DFT results

Q: What does DFT (PBEsol) give for In4BSb5 (space group No. 160)?
A: The formation energy is 0.2 eV/atom.

Task: estimate the DFT-LDA result for ordered Na0.5Li0.5InSe2 (space group No. 82) (remark: doubtful: it includes the strain energy of another functional's geometry).
Answer: formation energy -0.8 eV/atom

Q: What does RPA@r²SCAN give for ordered Al0.25In0.75N (space group No. 215)?
A: The formation energy is -0.4 eV/atom.

Q: What does HSE06+D3(BJ) give for Tl4BiSb3 (space group No. 139)?
A: The formation energy is 0.1 eV/atom.